Calculated properties

Task: estimate the HSE06-D3(BJ)//r2SCAN+rVV10 result for the reaction C-H* + RuO4 → C-(RuO4·H)* at a full inhibitor layer of (dimethylamino)trimethylsilane (bound by SiMe3(NMe2) + H* → SiC3H9* + C2H7N; 0.7 per nm²) on methylated amorphous SiO2 (a model of SiOCH), with 2.8 Si-CH3 and 1.4 OH per nm² (1.45 nm² cell) (remark: not checked against measurements; one patch of a glass that a learned potential made; the slab may have a lower form).
Answer: ETS − E(separated reactants) 0.69 eV, activation barrier from the adsorbed state 1.37 eV, transition-state energy difference between the inhibited and uninhibited surfaces (inhibited − uninhibited, each at its best site) 0.09 eV and energy change of reaction from isolated reactants to adsorbed products -1.68 eV

Task: estimate the r²SCAN result for a Zn atom (bonded to 4 O; 3.23 Å from the defect) at interstitial H (charge -1; as H on metal; nearest metals Zn at 1.7 Å, Zn at 1.9 Å, In at 2.2 Å, Ga at 2.7 Å and Ga at 3.1 Å) in amorphous InGaZnO4 (cooled at 3 K/ps) (remark: such values missed their lab check; a learned potential made the glass; usually not the lowest form at this charge; includes a lasting rearrangement of the glass).
Answer: ⁶⁷Zn NQCC (C_Q) -20.1 MHz and asymmetry parameter η of the electric field gradient tensor 0.68

Q: What does RPBE//rev-vdW-DF2 give for an adlayer of acac on Si-terminated CoSi2(111) (1.49 nm² cell, acac: acetylacetonate) (remark: not checked against measurements)?
A: The average formation energy per adsorbate at a coverage of 0.7 nm⁻², relative to gas-phase CH4, H2O and H2 is 6.18 eV, the average formation energy per adsorbate at a coverage of 1.3 nm⁻², relative to gas-phase CH4, H2O and H2 is 6.23 eV, the average formation energy per adsorbate at a coverage of 2.0 nm⁻², relative to gas-phase CH4, H2O and H2 is 6.34 eV, the average formation energy per adsorbate at a coverage of 2.7 nm⁻², relative to gas-phase CH4, H2O and H2 is 6.42 eV and the average formation energy per adsorbate at a coverage of 3.4 nm⁻², relative to gas-phase CH4, H2O and H2 is 6.78 eV.

Q: What does LAK on r2SCAN geometries give for an O atom (bonded to 2 In and 1 Zn at 1.93 to 2.13 Å) in amorphous In-Ga-Zn oxide (In:Ga:Zn = 4:2:3) (defect-free, quenched sample 4) (remark: such values missed their lab check; a learned potential made the glass)?
A: The oxygen-17 quadrupolar coupling C_Q is 4.24 MHz.

Q: What does PBE0-D3(BJ) give for the gas-phase reaction GaF(OH)2 → Ga(OH)2 + F?
A: The Ga-F bond length to the leaving ligand in the reactant is 1.746 Å, the cumulative Wiberg-Mayer bond order of the leaving ligand to the remaining fragment is 0.67, the reciprocal of the compliance constant of the bond that breaks is 403 N/m, the net Bader charge on the leaving group in the reactant is -0.73 e and the electronic dissociation energy to unrelaxed fragments is 516 kJ mol⁻¹.

Q: What does transition-state theory on RPBE//r2SCAN+rVV10 give for the reaction C2H2(g) → C2H2* (addition to dangling bonds; one C atom bonds to each site) at two top atoms that surface each other across a trough (bare Ge and bare Ge) on Si(110) surface with all other surface sites capped by H (1.25 nm² cell) (remark: r2SCAN+rVV10 missed its lab check on barriers; a lower path may exist)?
A: The log10 of the reaction rate per free site in s⁻¹ from the gas at 1 Torr and 400 °C is 1.9, the log10 of the reaction rate per free site in s⁻¹ from the gas at 1 Torr and 600 °C is 2.5, the log10 of the reaction rate per free site in s⁻¹ from the gas at 1 Torr and 800 °C is 2.9 and the log10 of the reaction rate per free site in s⁻¹ from the gas at 1 Torr and 1000 °C is 3.2.

Task: estimate the scalar-relativistic CCSD(T) result for the Na–Ba pair (neutral atoms, isolated) (lowest electronic state found, head-on collision, by centre-of-mass energy) (remark: not checked against measurements; less sure, as one determinant describes the pair poorly).
Answer: r_min(E = 1 eV) 2.743 Å and r_min(E = 3 eV) 2.218 Å

Q: What does B2GP-PLYP-D3(BJ)//ωB97X-D3(BJ) give for the gas-phase dissociation InMe2(NMe2) → InMe2 + NMe2 (remark: not checked against measurements)?
A: The dissociation energy at 0 K is 2.72 eV.

Q: What does harmonic transition-state theory on RPBE//rev-vdW-DF2 give for the reaction Ti(CH3CH(CH3)O)* + H* → Ti* + CH3CH(CH3)OH* on Al-terminated Al3Ti(110) (remark: only an estimate, as no saddle converged)?
A: The log10 k_fwd (s⁻¹ per site, unit coverages) at 200 °C is -11.0, the log10 k_fwd (s⁻¹ per site, unit coverages) at 300 °C is -6.8, the log10 k_fwd (s⁻¹ per site, unit coverages) at 400 °C is -3.8 and the log10(k_rev/s⁻¹) at 300 °C, per site at unit coverages is 7.7.

Task: estimate the ωB97M-V//ωB97X-D3(BJ) result for the gas-phase electron–CdF2 collision process yielding the CdF⁺ fragment ion, a neutral F atom and 2 free electrons (remark: not checked against measurements).
Answer: 0 K thermochemical limit for the reaction 13.38 eV

Q: What does HSE06 ΔSCF on r2SCAN+rVV10 geometries give for a surface O atom (bonded to H, and to C of the adsorbate; donating an H bond to O; 0.2 Å below the adsorbate-free surface's top heavy atom) beside reacted HCHO (turned into CH3O2 (with OH from the slab, on Hf)) on amorphous HfO2 with 6.7 OH groups/nm² (coverage 0.84 per nm²) (remark: its lab check passed, but had no case like this; one small patch, and a learned potential made the glass; other products may be lower)?
A: The O 1s core-level binding energy (CLBE, from the surface's pre-adsorption vacuum level, aligned to one measured peak) is 536.67 eV and the O 1s CLS relative to the substrate component is 2.32 eV.

Task: estimate the r²SCAN result for an O atom (bonded to 3 In and 1 Zn; 2.81 Å from the defect) at an O vacancy holding two H (charge 0; as two H on metals; the missing O was bonded to 2 In, 1 Ga and 1 Zn; nearest metals In at 1.8 Å, Ga at 2.1 Å, Zn at 2.4 Å, In at 2.4 Å and In at 3.4 Å) in amorphous In-Ga-Zn oxide (In:Ga:Zn = 2:3:1) (remark: such values missed their lab check; a learned potential made the glass; the sign means little, as η is near 1).
Answer: oxygen-17 quadrupolar coupling C_Q -3.04 MHz and asymmetry parameter η of the electric field gradient tensor 0.96

Task: estimate the HSE06 on r2SCAN geometries result for an O atom (bonded to 3 Ga; 3.65 Å from the defect) at an O vacancy holding one H (charge -1; as H on metal; the missing O was bonded to 1 In and 2 Ga; nearest metals Ga at 1.5 Å, Ga at 1.7 Å, In at 2.7 Å, Zn at 3.1 Å and In at 3.5 Å) in amorphous oxide with a metal composition of In:Ga:Zn = 1:3:2 (remark: such values missed their lab check; a learned potential made the glass; metals trap two of the electrons, and in HSE06 such forms are almost never as stable as charge +1).
Answer: oxygen-17 quadrupolar coupling C_Q 5.31 MHz

Q: What does ωB97M-V//ωB97X-D3(BJ) give for the dissociation of SeO2Cl⁻ into SeO2 and Cl⁻ in the gas phase (remark: not checked against measurements)?
A: The dissociation energy (T = 0 K) is 1.55 eV.

Task: estimate the r2SCAN+rVV10 result for Ga(tBu)3 adsorbed on hydroxylated α-Al2O3(0001), with 15.3 bridging OH per nm² (coverage 0.73 per nm², intact).
Answer: total Bader charge summed over the adsorbate atoms, net of nuclear charge -0.01 e and adsorption-induced vacuum level shift 0.34 eV

Q: What does r²SCAN give for V_Al on the Al-terminated D0_22 Al3Hf(112) surface (top atoms shifted to the lowest form found in the cut's own cell) (remark: this method missed its lab check on pure metals' adatoms; its lowest form is Hf vacancy plus Hf on Al's site)?
A: The migration energy along [11-1] is 1.94 eV, the diffusion activation energy Q = E_f + Em along [11-1], stoichiometric crystal at 300 °C is 2.99 eV, the ETS − E(lowest metastable state) on the migration path along [11-1] is 1.61 eV, the migration barrier across [11-1] is 0.85 eV, the activation energy Q for diffusion transverse to [11-1], formation plus migration, at exact stoichiometry and 300 °C is 1.90 eV and the transition-state energy above the lowest-lying metastable state on the migration path across [11-1] is 0.52 eV.

Task: estimate the rev-vdW-DF2 result for HCHO* → CH2* + O* on EtCp-precovered Ru(0001) (1.9 EtCp/nm²) (1.59 nm² cell) (remark: this method missed its lab check on clean surfaces' barriers).
Answer: activation energy (Ea) relative to the adsorbed reactant state 0.92 eV and reverse activation energy relative to the separately adsorbed products 1.96 eV

Q: What does scalar-relativistic r2SCAN give for the H–He pair (neutral atoms, isolated) (lowest electronic state found, spin-unrestricted)?
A: The ⟨S²⟩ at 0.6 Å is 0.75, the ⟨S²⟩ at 0.7 Å is 0.75, the ⟨S²⟩ at 0.8 Å is 0.75, the ⟨S²⟩ at 0.9 Å is 0.75, the ⟨S²⟩ at 1 Å is 0.75 and the ⟨S²⟩ at 1.1 Å is 0.75.

Q: What does binary-encounter-Bethe (BEB) theory on Hartree-Fock orbitals with an ωB97M-V threshold give for gaseous MoCp(CO)(NO) (name: carbonyl(cyclopentadienyl)(nitrosyl)molybdenum) (remark: not checked against measurements; its ionization threshold is unsure; Hartree-Fock's electronic state may differ from DFT's)?
A: The Maxwell-averaged electron ionisation rate coefficient ⟨σv⟩ at Te = 2 eV is 1.2e-15 m³/s, the Maxwell-averaged electron ionisation rate coefficient ⟨σv⟩ at Te = 3 eV is 6.9e-15 m³/s, the Maxwell-averaged electron ionisation rate coefficient ⟨σv⟩ at Te = 5 eV is 3.4e-14 m³/s and the Maxwell-averaged electron ionisation rate coefficient ⟨σv⟩ at Te = 10 eV is 1.5e-13 m³/s.

Q: What does harmonic transition-state theory on optB88-vdW//rev-vdW-DF2 give for the reaction Rh(Cp)* → Rh* + (Cp)* on Rh(111) precovered with 7.9 CO per nm² (1.01 nm² cell) (remark: the same calculation in rev-vdW-DF2 missed its lab check on clean surfaces' barriers; a lower path may have been missed; DFT didn't follow the whole path)?
A: The 200 °C forward rate constant, log10(k/s⁻¹) is -8.1, the 300 °C forward rate constant, log10(k/s⁻¹) is -4.7, the 400 °C forward rate constant, log10(k/s⁻¹) is -2.4 and the log10(k_rev/s⁻¹) at 300 °C, per site at unit coverages is 3.1.

Q: What does rev-vdW-DF2//r2SCAN+rVV10 give for the reaction O-H* + Hf(NMe2)4 → O-Hf(NMe2)3* + HNMe2 (first ligand exchange) on hydroxylated ZrO2 (monoclinic) (-111), 4.5 bridging OH/nm^2 (1.33 nm² cell) (remark: r2SCAN+rVV10 missed its lab check on barriers)?
A: The activation energy from the adsorbed state is 0.27 eV, the saddle-point energy relative to the separated reactants is -2.08 eV, the barrier for the back reaction of the adsorbed products is 0.71 eV and the energetic span of the reaction path, desorption included (largest rise from any state to a later one) is 0.47 eV.

Q: What does HSE06 on r2SCAN geometries give for an H atom (neighbours Zn at 1.59 Å (which has 4 O); nearest O at 2.61 and 2.66 Å) at interstitial H (charge -1; as H on metal; nearest metals Zn at 1.6 Å, Ga at 2.6 Å, Zn at 2.6 Å, Zn at 3.0 Å and Ga at 3.1 Å) in a-Ga-Zn-O (cation ratio Ga:Zn = 1:1) (remark: such values missed their lab check, which had only other elements; a learned potential made the glass; usually not the lowest form at this charge)?
A: The C_Q(²H) is 0.064 MHz and the asymmetry parameter η of the electric field gradient tensor is 0.04.

Q: What does r2SCAN+rVV10//rev-vdW-DF2 give for surface-bound MoO2(HCl)NCl on (001)-oriented, Mo/N-terminated beta-phase Mo2N (remark: the same calculation in rev-vdW-DF2 missed its lab check; some starts fell apart, so it may be short-lived)?
A: The ΔEf (vs. Mo(s), HCl(g), NH3(g), H2O(g), H2(g)) is -4.39 eV.

Q: What does rev-vdW-DF2 give for the reaction Al(CH3)(Cp)* → Al(CH3)* + (Cp)* on Al/Sc-terminated Al3Sc(111) (remark: this method missed its lab check)?
A: The activation energy (Ea) relative to the adsorbed reactant state is 0.16 eV.

Task: estimate the a collision-limit estimate on r2SCAN-D4//PBE0-D3(BJ) with Lindemann falloff result for the gas-phase reaction CH3CHCH2 → CH2CHCH2 + H (remark: not checked against measurements).
Answer: upper bound on the rate constant as log10(k/s⁻¹), 300 °C, 100 Pa N2 -14.5

Q: What does r²SCAN give for an O atom (bonded to 3 Zn; 3.18 Å from the defect) at interstitial H (charge -1; as H on metal; nearest metals In at 1.9 Å, In at 2.0 Å, Zn at 3.1 Å, Zn at 3.2 Å and In at 3.3 Å) in amorphous oxide with a metal composition of In:Ga:Zn = 2:1:2 (remark: not checked against measurements; a learned potential made the glass; the structure isn't a minimum in HSE06; usually not the lowest form at this charge; without the cell's charged background, about 0.2 eV higher per unit of positive charge; with the core hole its sign may differ)?
A: The initial-state contribution to the O 1s binding energy shift from the average over O atoms in the defect-free film is -0.38 eV and the defect-induced initial-state shift in the O 1s binding energy of the same atom is 0.00 eV.

Task: estimate the transition-state theory on r2SCAN+rVV10 result for the reaction Si-C + HF → Si-F + H-C of one molecule with one Si-C bond in non-crystalline SiCN hydrogenated to 21 at.% H (cell formula Si46N32C26H28) (at one 1.96 Å bond picked for a low transition state, with the attacked Si bonded to 1 N and 3 C, and the leaving C to 4 Si at angles of 85°, 110° and 132° to the bond) (remark: not checked against measurements; the glass is a bond-switching model; this glass's gap and easiest reactions may be those of defects; may be several orders of magnitude too high; no tunnelling or back reaction).
Answer: log10 rate coefficient (s⁻¹, molecule already at the bond, 25 °C) -2.1 and decadic logarithm of the rate in s⁻¹, normalised per bond, with the dissolved molecules in equilibrium with 1 bar of gas at 25 °C -2.1

Q: What does r2SCAN on r2SCAN+rVV10 geometries give for a Si atom (in H4NSi3; bonded to 2 H and N, and to 2 Ir of the surface) of reacted trisilylamine (split into H4NSi3 (on Ir and O) and 5 × H (on Ir)) on Ir(111) slab with a p(2×2) array of O adatoms in threefold fcc positions (¼ monolayer) (coverage 0.98 per nm²) (remark: other products may be lower)?
A: The Bader charge on Si in the ground state is 2.41 e, the net Bader charge of the core-ionized silicon atom, core-hole charge included is 1.52 e and the change in adsorbate Bader electron population from the ground state to the core-hole state (overestimates electron transfer) is 1.20.

Q: What does B2GP-PLYP-D3(BJ)//ωB97X-D3(BJ) give for the gas-phase dissociative electron attachment e⁻ + SiMe2(OSiMe3)2 → SiMe2(OSiMe3) + OSiMe3⁻ (parent molecule: octamethyltrisiloxane) (remark: not checked against measurements)?
A: The 0 K thermochemical limit for the reaction is 3.15 eV.

Task: estimate the CCSD(T)//ωB97X-D3(BJ) result for the gas-phase dissociative ionization e⁻ + AlMePh → AlMe + Ph⁺ + 2 e⁻ (remark: not checked against measurements).
Answer: 0 K thermochemical limit for the reaction 10.55 eV

Task: estimate the r2SCAN+rVV10 result for a slab model of the monoclinic Hf0.5Zr0.5O2 (010) surface (P21/c, free-standing, 6 cation layers) (Hf and Zr in alternate planes, at +3% biaxial strain, bare) (remark: not checked against measurements).
Answer: E_surf (mean of both faces, relative to the equally strained crystal) 2.01 J m-2, energy above the unstrained bulk P21/c phase 636.4 meV per cation, bulk energy change from the unstrained monoclinic (P21/c) phase to the parent crystal at the slab's strain 47.7 meV per cation and absolute difference in E_vac between the top and bottom surfaces 0.08 eV

Task: estimate the r2SCAN+rVV10 with PBEsol's Born charges and ε∞ result for anatase TiO2 with 1 Zn for Ti and 1 O vacancy in 12 formula units (lowest arrangement found, stress-free, space group Cm, the ideal anatase cell's axes a ≤ b, single domain at 0 K and fixed strain) (remark: this method missed its lab check).
Answer: large-signal permittivity along b over ±1 MV/cm 44.2, induced polarization ΔPb at 1 MV/cm (E ∥ b, polarity with the weaker response) 3.82 μC/cm2, volumetric capacitive energy density at 1 MV cm⁻¹ along b, for the field sign giving the smaller induced polarization 1.89 J/cm³, induced polarization ΔP at E = 1 MV/cm in the more polarizable sense of b 3.83 μC/cm2 and dielectric energy density at 1 MV/cm applied in the more easily polarised sense of the b axis 1.93 J/cm³